A Zn atom (bonded to 4 O; 2.54 Å from the defect) at an O vacancy (charge +2; the missing O was bonded to 1 In, 1 Ga and 2 Zn; nearest metals Ga at 1.9 Å, In at 2.1 Å, Zn at 2.5 Å, Zn at 2.5 Å and In at 3.7 Å) in amorphous InGaZnO4 (cooled at 3 K/ps) was studied in DFT (r2SCAN) (remark: not checked against measurements; a learned potential made the glass; without the cell's charged background, about 0.2 eV higher per unit of positive charge; with the core hole its sign may differ), where its initial-state ΔBE(Zn 1s) vs. the Zn mean in the defect-free film equals 0.57 eV and its Zn 1s BE shift (initial state only, same atom, defective minus pristine) equals 0.61 eV.